## BaLaGe2 (Cmcm)
r²SCAN results
mean atomic volume: 30.6 Å3/atom

## Ba2Sr5Ca6 (Pbam)
r²SCAN results
mean atomic volume: 54.1 Å3/atom

## Ta2Cr3Si (P6_3/mmc)
r²SCAN results
mean atomic volume: 13.6 Å3/atom

## C12H14F3NO4SSn (P-1)
r2SCAN+rVV10 results
mean atomic volume: 10.1 Å3/atom

## TlZnSnCl5 (C2/c)
r2SCAN+rVV10 results
mean atomic volume: 29.4 Å3/atom

## Rb2AgCoO4 (Amm2)
r2SCAN+U results
mean atomic volume: 20.4 Å3/atom

## LiGdNiGe (F-43m)
r²SCAN results
mean atomic volume: 15.7 Å3/atom

## C22H28MgN2O10 (P-1)
r2SCAN+rVV10 results
mean atomic volume: 9.2 Å3/atom

## La2Ir3Si5 (Ibam)
r²SCAN results
mean atomic volume: 17.6 Å3/atom

## C7H12AgBrN2O7S (P-1)
r2SCAN+rVV10 results
mean atomic volume: 10.4 Å3/atom

## Cs(NH3)2NH2 (C222_1)
r2SCAN+rVV10 results
mean atomic volume: 10.9 Å3/atom

## ZrCoIrGa (F-43m)
r²SCAN results
mean atomic volume: 15.1 Å3/atom